Computed values

A periodically ordered alloy containing 1 Ge_Si per 2 Si lattice sites in Si in Fd-3m, cubic (neutral SiGe cell of symmetry F-43m, in shear on (111) along [11-2], other stresses relaxed) was studied in DFT (r2SCAN), where its bond distance r_Si–Ge (bond with the largest elongation, shear strain 38.5%) equals 2.480 Å.